DFT results

When C5H12Cl2N4OZn (space group #2) (external pressure of 6 GPa) is calculated with rVV10 (remark: without LO-TO splitting), the ω_max(Γ) is 3420 cm-1. We ran DFT (PBEsol) on Rb2PdS2 (space group #36) (remark: without LO-TO splitting) and found that its ω_max(Γ) is 324 cm-1. We ran PET-OMat-S (machine-learned potential) on Na2Cd2PSb (space group #160) (remark: without LO-TO splitting) and found that its ω_max(Γ) is 246 cm-1. We ran PET-OMAD-S (machine-learned potential) on TiPt3Al5 (space group #44) (remark: without LO-TO splitting) and found that its ω_max(Γ) is 317 cm-1. We ran PET-OMat-S (machine-learned potential) on Sc5AsBi4 (space group #71) (remark: without LO-TO splitting) and found that its ω_max(Γ) is 214 cm-1. We ran PET-OMat-S (machine-learned potential) on Ca2Zr2S3O3 (space group #42) (remark: without LO-TO splitting) and found that its ω_max(Γ) is 687 cm-1. When Ba3Ag2P4 (space group C2/m) is calculated with PET-MAD-S 1.6 (machine-learned potential) (remark: without LO-TO splitting), the ω_max(Γ) is 331 cm-1. We ran DFT (PBEsol) on Ba4PtPd (space group C2/m) (remark: without LO-TO splitting) and found that its ω_max(Γ) is 107 cm-1. When C8H6N2S6 (space group #14) (external pressure of 1.5 GPa) is calculated with r2SCAN+D3(BJ) (remark: without LO-TO splitting), the ω_max(Γ) is 3177 cm-1. When Ag6ZnGa (space group #187) is calculated with PET-OMAD-S (machine-learned potential) (remark: without LO-TO splitting), the ω_max(Γ) is 189 cm-1. When Ti6SnBi2 (space group #189) is calculated with DFT (PBEsol) (remark: without LO-TO splitting), the ω_max(Γ) is 303 cm-1. We ran rVV10 on C6H2F4 (space group P21/c) (at 6 GPa) (remark: without LO-TO splitting) and found that its ω_max(Γ) is 3232 cm-1. When Nb2TaMo (space group #225) is calculated with SevenNet-l3i5 (machine-learned potential) (remark: without LO-TO splitting), the ω_max(Γ) is 181 cm-1. We ran DFT (PBEsol) on Li2KICl2 (space group I-42m) (remark: without LO-TO splitting) and found that its ω_max(Γ) is 382 cm-1. When NiAgRu6 (space group P2/m) is calculated with MACE-MPA-0 (machine-learned potential) (remark: without LO-TO splitting), the ω_max(Γ) is 202 cm-1. When RuBi2 (space group #58) is calculated with PET-OMat-S (machine-learned potential) (remark: without LO-TO splitting), the ω_max(Γ) is 208 cm-1. We ran PET-OMat-S (machine-learned potential) on MnRhPdGa (space group #216) (remark: without LO-TO splitting) and found that its ω_max(Γ) is 217 cm-1. We ran MACE-MPA-0 (machine-learned potential) on Ca5Al4Sn (space group #123) (remark: without LO-TO splitting) and found that its ω_max(Γ) is 221 cm-1. When Pd2PtNi9 (space group #123) is calculated with MACE-MPA-0 (machine-learned potential) (remark: without LO-TO splitting), the ω_max(Γ) is 240 cm-1. We ran DFT (PBEsol) on YTa3O9 (space group Pnma) (on the lattice of LaTa3O9) (remark: without LO-TO splitting) and found that its ω_max(Γ) is 868 cm-1. When Cd3Hg2S3Te2 (space group I-4m2) is calculated with r2SCAN meta-GGA (remark: without LO-TO splitting), the ω_max(Γ) is 261 cm-1. We ran DFT (PBEsol) on YLa2O4Cl (space group #123) (remark: without LO-TO splitting) and found that its ω_max(Γ) is 552 cm-1. When Pt4AgZn3 (space group I4/mmm) is calculated with SevenNet-l3i5 (machine-learned potential) (remark: without LO-TO splitting), the ω_max(Γ) is 225 cm-1. When ScCoZn (space group #74) is calculated with SevenNet-0 (machine-learned potential) (remark: without LO-TO splitting), the ω_max(Γ) is 293 cm-1. We ran r2SCAN+D3(BJ) on K2NaNF6 (space group Fm-3m) (remark: without LO-TO splitting) and found that its ω_max(Γ) is 502 cm-1. When FeCo2Rh (space group Pmm2) is calculated with DFT (PBEsol) (remark: not the ground state; without LO-TO splitting), the ω_max(Γ) is 251 cm-1. We ran r2SCAN meta-GGA on tetragonal BaCu2S2 (shear strain of +1.8% between the [001] and [100] directions) (remark: doubtful: the differences between the cells may be largely numerical noise or rounding; without LO-TO splitting) and found that its ω_max(Γ) is 297 cm-1. We ran PET-OMat-S (machine-learned potential) on BaAu2P2 (space group #139) (remark: without LO-TO splitting) and found that its ω_max(Γ) is 259 cm-1. When DyPdCu3Au (space group #160) is calculated with MACE-MPA-0 (machine-learned potential) (remark: without LO-TO splitting), the ω_max(Γ) is 246 cm-1. When Na4UO5 (space group #87) (+2.25% [001] uniaxial strain, lateral dimensions fixed) is calculated with DFT (PBEsol) (remark: without LO-TO splitting), the ω_max(Γ) is 669 cm-1. When Pb2CoPO6 (space group Fm-3m) is calculated with r2SCAN meta-GGA (remark: without LO-TO splitting), the ω_max(Γ) is 667 cm-1. When CdMg5S5Se (space group #156) is calculated with PET-OMAD-S (machine-learned potential) (remark: without LO-TO splitting), the ω_max(Γ) is 380 cm-1.